{"compound": "In3GaP2As2", "space_group": "Cm", "system": "-0.8% biaxial strain in the (010) plane", "method": "WC", "total energy per atom referenced to zero strain [meV/atom]": 1.194, "average in-plane stress (σ_xx + σ_yy)/2 (tensile > 0) [GPa]": -1.016}
{"compound": "In3GaAl2N6", "space_group": "P3m1, #156", "system": "+1.2% (11-20) biaxial strain", "method": "PET-OMat-S (machine-learned potential)", "total energy per atom referenced to zero strain [meV/atom]": 3.494, "average in-plane stress (σ_xx + σ_yy)/2 (tensile > 0) [GPa]": 3.457}
{"compound": "Ti3HfCN3", "space_group": "R3m", "system": "+1% biaxial strain in the (0001) plane", "method": "GFN1-xTB (tight binding)", "total energy per atom referenced to zero strain [meV/atom]": 3.079, "average in-plane stress (σ_xx + σ_yy)/2 (tensile > 0) [GPa]": 3.889}
{"compound": "MgZnCl4", "space_group": "C2/m", "system": "+0.8% biaxial strain in the (100) plane", "method": "PBEsol+D3", "total energy per atom referenced to zero strain [meV/atom]": 0.770, "average in-plane stress (σ_xx + σ_yy)/2 (tensile > 0) [GPa]": 0.788}
{"compound": "Ta2Nb4C3", "space_group": "P-3m1", "system": "+0.75% uniaxial strain along [1-100]", "method": "SevenNet-l3i5 (machine-learned potential)", "total energy per atom referenced to zero strain [meV/atom]": 0.586, "uniaxial normal stress (compression negative) [GPa]": 1.773}
{"compound": "YIn2Ga9N12", "space_group": "P1, #1", "system": "+3% (010) biaxial strain", "method": "GFN1-xTB (tight binding)", "total energy per atom referenced to zero strain [meV/atom]": 12.06, "average in-plane stress (σ_xx + σ_yy)/2 (tensile > 0) [GPa]": 4.696}
{"compound": "NiAuSn8", "space_group": "C222, #21", "system": "+2% equibiaxial strain in (001), other strain components zero", "method": "DFT (PBE)", "remark": "doubtful", "total energy per atom referenced to zero strain [meV/atom]": 7.641}
{"compound": "InGaO3", "space_group": "Cm, #8", "system": "+1% axial strain in the [010] direction", "method": "SevenNet-0 (machine-learned potential)", "total energy per atom referenced to zero strain [meV/atom]": 0.614, "uniaxial normal stress (compression negative) [GPa]": 1.578}
{"compound": "TiNbN2", "space_group": "C2/m, #12", "system": "-2% (001) biaxial strain", "method": "MACE-MPA-0 (machine-learned potential)", "total energy per atom referenced to zero strain [meV/atom]": 11.80, "average in-plane stress (σ_xx + σ_yy)/2 (tensile > 0) [GPa]": -9.619}
{"compound": "Fe5B2Si", "space_group": "I4/mcm", "system": "-2.4% biaxial strain in the (001) plane, other dimensions held", "method": "DFT (PBE)", "remark": "doubtful", "total energy per atom referenced to zero strain [meV/atom]": 17.85}
{"compound": "InGaAl2P4", "space_group": "P-42m, #111", "system": "-1.2% axial strain in the [001] direction", "method": "DFT (PBE)", "total energy per atom referenced to zero strain [meV/atom]": 0.766, "uniaxial normal stress (compression negative) [GPa]": -0.887}
{"compound": "Ga4SbAs2P", "space_group": "P-42m, #111", "system": "+2% (001) biaxial strain", "method": "DFT (PBEsol)", "total energy per atom referenced to zero strain [meV/atom]": 5.817, "average in-plane stress (σ_xx + σ_yy)/2 (tensile > 0) [GPa]": 1.897}
{"compound": "PbSrTi2O6", "space_group": "P4mm, #99", "system": "-1.5% axial strain in the [110] direction", "method": "rVV10", "total energy per atom referenced to zero strain [meV/atom]": 2.147, "uniaxial normal stress (compression negative) [GPa]": -3.564}
{"compound": "nickel(II) oxide", "space_group": "Fm-3m, #225", "system": "+1.2% (001) biaxial strain", "method": "MACE-MPA-0 (machine-learned potential)", "remark": "not the ground state", "total energy per atom referenced to zero strain [meV/atom]": 3.275, "average in-plane stress (σ_xx + σ_yy)/2 (tensile > 0) [GPa]": 4.483}
{"compound": "IrCoAl2", "space_group": "P4/mmm", "system": "+2.4% uniaxial strain along [100]", "method": "CHGNet 0.3.0 (machine-learned potential)", "total energy per atom referenced to zero strain [meV/atom]": 2.337, "uniaxial normal stress (compression negative) [GPa]": 2.327}
{"compound": "Pt2Ru3", "space_group": "I4/mmm, #139", "system": "+1.6% equibiaxial strain in (001), other strain components zero", "method": "SevenNet-l3i5 (machine-learned potential)", "total energy per atom referenced to zero strain [meV/atom]": 13.76, "average in-plane stress (σ_xx + σ_yy)/2 (tensile > 0) [GPa]": 8.906}